Ni2InSn (Ama2), 4 GPa by HSE06 → density of states within about 0.2 eV of the Fermi level 0.308 states/eV per atom
MnFe3Co2Ni2 (Amm2), 10 GPa by GGA-PBEsol → density of states within about 0.2 eV of the Fermi level 1.110 states/eV per atom, spin polarisation near the Fermi level 14.12 %, largest spin moment on one atom 2.188 μB
half-Heusler ErNiBi by r²SCAN → density of states within about 0.2 eV of the Fermi level 2.241 states/eV per atom, mean Fermi velocity 0.225 10⁵ m/s, spin polarisation near the Fermi level -98.29 %, shear modulus (Hill average) 54.07 GPa, Young's modulus (Hill average) 134.1 GPa, elastic constant C11 177.9 GPa
PbCd4S5 (I4/mmm) by GGA-PBEsol → density of states within about 0.2 eV of the Fermi level 0.081 states/eV per atom
WC-type NbN (P-6m2), +0.75% shear strain between [1-100] and [0001] by HSE06 → density of states within about 0.2 eV of the Fermi level 0.027 states/eV per atom, energy relative to the unstrained cell 0.468 meV/atom, shear stress 1.863 GPa
Ti3Sn (Pm-3m), +2.4% biaxial strain in the (110) plane by rev-vdW-DF2 → density of states within about 0.2 eV of the Fermi level 1.555 states/eV per atom, mean Fermi velocity 1.777 10⁵ m/s, energy relative to the unstrained cell 13.30 meV/atom, mean in-plane stress, positive in tension 5.186 GPa
Co2NiCu2 (R-3m) by r²SCAN-L → density of states within about 0.2 eV of the Fermi level 0.839 states/eV per atom, spin polarisation near the Fermi level -64.72 %, largest spin moment on one atom 1.705 μB
SrNi2P2 (I4/mmm) by LDA → density of states within about 0.2 eV of the Fermi level 0.633 states/eV per atom
Ti3VRh4 (I4/mmm) by GGA-PBEsol → density of states within about 0.2 eV of the Fermi level 1.157 states/eV per atom, spin polarisation near the Fermi level 5.94 %, shear modulus (Hill average) 68.30 GPa, Young's modulus (Hill average) 185.2 GPa, elastic constant C11 323.5 GPa, elastic constant C12 125.5 GPa
HfIrGa5 (P4/mmm) by optB88-vdW → density of states within about 0.2 eV of the Fermi level 0.383 states/eV per atom
Cu4Ag3Sn3 (P3m1) by revTPSS → density of states within about 0.2 eV of the Fermi level 0.363 states/eV per atom
Ti5Nb (Amm2) by BLYP → density of states within about 0.2 eV of the Fermi level 1.343 states/eV per atom
Pr2O2S (P-3m1) by WC → density of states within about 0.2 eV of the Fermi level 3.292 states/eV per atom, spin polarisation near the Fermi level 100 %, largest spin moment on one atom 1.899 μB
Pd7PbP2 (I4/mmm), (001) plane strained biaxially by +2.4% by LDA (remark: doubtful) → density of states within about 0.2 eV of the Fermi level 0.521 states/eV per atom
TiNb6In (Amm2), 3 GPa by r²SCAN → density of states within about 0.2 eV of the Fermi level 0.887 states/eV per atom
HfTi4C4P (I4/mmm) by GGA-PBEsol → density of states within about 0.2 eV of the Fermi level 0.249 states/eV per atom
Ti6MoSb2 (P-62m) by r²SCAN → density of states within about 0.2 eV of the Fermi level 0.881 states/eV per atom
ScPt5Sb (P4/mmm) by HSE06 → density of states within about 0.2 eV of the Fermi level 0.086 states/eV per atom
CrFePt6 (P4/mmm) by LDA → density of states within about 0.2 eV of the Fermi level 1.389 states/eV per atom, spin polarisation near the Fermi level 15.00 %, largest spin moment on one atom 3.045 μB
BaRu2SiP (I4mm) by BLYP → density of states within about 0.2 eV of the Fermi level 0.434 states/eV per atom
CrAs2Se6 (R3), +2.4% equibiaxial strain in (0001), other strain components zero by LDA (remark: doubtful: the run may have ended in a false, metastable or unconverged electronic or spin state) → density of states within about 0.2 eV of the Fermi level 1.165 states/eV per atom, largest spin moment on one atom 0.000 μB
SmYCo (Immm), (100) plane strained biaxially by +1% by SOGGA (remark: doubtful) → density of states within about 0.2 eV of the Fermi level 3.704 states/eV per atom, spin polarisation near the Fermi level 78.27 %, largest spin moment on one atom 5.539 μB
Pd2Au3CuIn3 (P-62m), 5 GPa by vdW-DF3-opt1 → density of states within about 0.2 eV of the Fermi level 0.318 states/eV per atom
HfTiAs (P-62m) by TASK → density of states within about 0.2 eV of the Fermi level 0.910 states/eV per atom